First-principles data

crystal, system, method, remark, result
gaseous BeMe, name: methylberyllium, binary-encounter-Bethe (BEB) theory on Hartree-Fock orbitals with an ωB97M-V threshold, this method missed its lab check, σ_max (total electron-impact ionization) 5.53 Å²
gaseous ScOCl, name: chlorooxoscandium, binary-encounter-Bethe (BEB) theory on G0W0 levels//ωB97X-D3(BJ), not checked against measurements, σ_max (total electron-impact ionization) 9.44 Å²; electron impact energy at maximum σ_ion 74 eV
gaseous SnMe3(iPr), name: isopropyltrimethyltin, binary-encounter-Bethe (BEB) theory on Hartree-Fock orbitals with an ωB97M-V threshold, this method missed its lab check, σ_max (total electron-impact ionization) 21.1 Å²